1. In0.75Al0.25P0.8125Sb0.1875/GaAs0.5Sb0.5 heterojunction on InP(001): HSE06 with spin–orbit coupling electron barrier from the first layer into the second -0.0809 eV, hole barrier from the first layer into the second -0.467 eV, calculated first layer's gap 1.29 eV, calculated second layer's gap 0.741 eV